Simulation summary

When CuGe₁₂Si₁₆As₃ [P1] is calculated with DFT-r2SCAN, the D_calc is 3.93 g/cc, the energy above the convex hull of competing phases is 59 meV/atom and the cohesive energy Ec is 4.15 eV atom⁻¹.

When Y5Si2B8 [P4/mbm] is calculated with DFT-r2SCAN, the D_calc is 4.59 g/cc, the energy above the convex hull of competing phases is -16 meV/atom, the cohesive energy Ec is 6.04 eV atom⁻¹ and the DOS at EF is 0.29 per eV per atom.

We ran r2SCAN+rVV10 on ordered BiTe₀.₅S₂.₅ [P2₁/m] and found that its D_calc is 5.19 g/cc, its energy above the convex hull of competing phases is 67 meV/atom and its cohesive energy Ec is 3.09 eV atom⁻¹.

When DyClF2 [Cmcm] is calculated with optB86b-vdW, the D_calc is 6.31 g/cc and the energy above the convex hull of competing phases is 0 meV/atom.

We ran DFT-r2SCAN on Hf₂NiAs [P2₁/m] and found that its D_calc is 11.95 g/cc, its energy above the convex hull of competing phases is -34 meV/atom, its cohesive energy Ec is 5.92 eV atom⁻¹ and its DOS at EF is 0.54 per eV per atom.

When LaSbS₃ [P2₁2₁2₁] is calculated with DFT-r2SCAN, the D_calc is 4.82 g/cc, the energy above the convex hull of competing phases is 24 meV/atom and the cohesive energy Ec is 4.46 eV atom⁻¹.

We ran DFT-r2SCAN on ZrMoC₂ [P6₃/mmc] and found that its D_calc is 7.67 g/cc, its cohesive energy Ec is 7.22 eV atom⁻¹ and its DOS at EF is 0.03 per eV per atom.

When ScAuAl2 [Cmcm] is calculated with r2SCAN+rVV10, the D_calc is 6.95 g/cc, the energy above the convex hull of competing phases is 7 meV/atom, the cohesive energy Ec is 4.54 eV atom⁻¹ and the DOS at EF is 0.31 per eV per atom.

We ran DFT-r2SCAN on YCu₄Ge₂ [P4₂/mnm] and found that its D_calc is 7.69 g/cc, its energy above the convex hull of competing phases is 41 meV/atom, its cohesive energy Ec is 4.28 eV atom⁻¹ and its DOS at EF is 0.39 per eV per atom.

When SrMg₂Cu₉ [P6₃/mmc] is calculated with DFT-r2SCAN, the D_calc is 6.63 g/cc, the energy above the convex hull of competing phases is 3 meV/atom, the cohesive energy Ec is 3.44 eV atom⁻¹ and the DOS at EF is 0.36 per eV per atom.

When Na7Sr8Mn8PdH48 [P1] is calculated with DFT-r2SCAN, the D_calc is 2.97 g/cc, the energy above the convex hull of competing phases is 24 meV/atom and the cohesive energy Ec is 2.61 eV atom⁻¹.

When NbMo₂O₆ [P4₂nm] is calculated with r2SCAN+U, the D_calc is 5.94 g/cc and the energy above the convex hull of competing phases is 11 meV/atom.

We ran DFT-HSE06 on Pr7Ni8AlBi8 [F-43m] and found that its D_calc is 9.19 g/cc and its energy above the convex hull of competing phases is 86 meV/atom.

We ran DFT-r2SCAN on Cs₂₄Cr₇O₂₄(AsO₄) [P1] and found that its D_calc is 4.78 g/cc, its energy above the convex hull of competing phases is 40 meV/atom and its cohesive energy Ec is 3.92 eV atom⁻¹.

We ran DFT-r2SCAN on ZrTaN [P3m1] and found that its D_calc is 10.81 g/cc, its energy above the convex hull of competing phases is 139 meV/atom, its cohesive energy Ec is 7.31 eV atom⁻¹ and its DOS at EF is 0.22 per eV per atom.

We ran DFT-r2SCAN on BaPd2O4 [I41/a] and found that its D_calc is 6.73 g/cc, its energy above the convex hull of competing phases is 76 meV/atom, its cohesive energy Ec is 4.37 eV atom⁻¹ and its DOS at EF is 0.46 per eV per atom.

We ran DFT-r2SCAN on CeIrCd₂ [Cmcm] and found that its D_calc is 10.60 g/cc, its energy above the convex hull of competing phases is 25 meV/atom, its cohesive energy Ec is 3.79 eV atom⁻¹ and its DOS at EF is 1.05 per eV per atom.

When SrPbO2 [P21/m] is calculated with r2SCAN+rVV10, the D_calc is 7.05 g/cc, the energy above the convex hull of competing phases is 28 meV/atom and the cohesive energy Ec is 4.82 eV atom⁻¹.

We ran DFT-r2SCAN on Sc₂AgGe₂ [P4/mbm] and found that its D_calc is 6.09 g/cc, its energy above the convex hull of competing phases is 41 meV/atom, its cohesive energy Ec is 4.41 eV atom⁻¹ and its DOS at EF is 0.51 per eV per atom.

We ran DFT-r2SCAN on Co₃Si [P6₃/mmc] and found that its D_calc is 8.03 g/cc, its energy above the convex hull of competing phases is 96 meV/atom, its cohesive energy Ec is 4.86 eV atom⁻¹ and its DOS at EF is 0.57 per eV per atom.

We ran DFT-r2SCAN on Mn₂Al₅ [P6₃/mmc] (non-spin-polarized) and found that its D_calc is 4.18 g/cc, its cohesive energy Ec is 3.55 eV atom⁻¹ and its DOS at EF is 0.935 per eV per atom.

We ran r2SCAN+rVV10 on Cs₈K₈Pb₁₅TcCl₄₈ [P1] and found that its D_calc is 3.99 g/cc, its energy above the convex hull of competing phases is 51 meV/atom and its cohesive energy Ec is 3.38 eV atom⁻¹.

We ran DFT-r2SCAN on BaZn₂Sn₂ [I4/mmm] and found that its D_calc is 6.45 g/cc, its energy above the convex hull of competing phases is 19 meV/atom, its cohesive energy Ec is 2.73 eV atom⁻¹ and its DOS at EF is 0.23 per eV per atom. Measurements on BaZn2Sn2 (CaBe2Ge2 type, P4/nmm) find a density of 6.63 g/cm³ (measured density).

We ran DFT-r2SCAN on Ca₂Pd₂Al [C2/c] and found that its D_calc is 4.92 g/cc, its energy above the convex hull of competing phases is -43 meV/atom, its cohesive energy Ec is 3.99 eV atom⁻¹ and its DOS at EF is 0.29 per eV per atom.

When DyFeB [P4/nmm] is calculated with r2SCAN+rVV10, the D_calc is 8.18 g/cc, the energy above the convex hull of competing phases is 27 meV/atom and the DOS at EF is 0.56 per eV per atom.

When c-hafnium oxide is calculated with DFT-r2SCAN, the D_calc is 10.93 g/cc and the energy above the convex hull of competing phases is 79 meV/atom. As measured, it has a density of 10.3 g/cm³ (fluorite, high-temperature phase).

When PtSbTe [P2₁3] is calculated with DFT-r2SCAN, the D_calc is 10.26 g/cc, the energy above the convex hull of competing phases is 51 meV/atom, the cohesive energy Ec is 3.93 eV atom⁻¹ and the DOS at EF is 0.43 per eV per atom.

When Tb₃Ni₄As₄ [Immm] is calculated with DFT-r2SCAN, the D_calc is 8.93 g/cc, the energy above the convex hull of competing phases is 44 meV/atom and the DOS at EF is 0.42 per eV per atom.

When Lu₇Bi₈MnO₃₂ [C2] is calculated with B3LYP, the D_calc is 8.80 g/cc.

When Sc2SiSe [I41/amd] is calculated with HSEsol, the D_calc is 4.12 g/cc and the energy above the convex hull of competing phases is 59 meV/atom.

We ran DFT-r2SCAN on HfCuSi₂ [P4/nmm] and found that its D_calc is 8.22 g/cc, its energy above the convex hull of competing phases is 8 meV/atom, its cohesive energy Ec is 5.37 eV atom⁻¹ and its DOS at EF is 0.34 per eV per atom.

We ran DFT-r2SCAN on AlGeO₃ [P3̄1m] and found that its D_calc is 4.21 g/cc, its energy above the convex hull of competing phases is 19 meV/atom and its cohesive energy Ec is 5.66 eV atom⁻¹.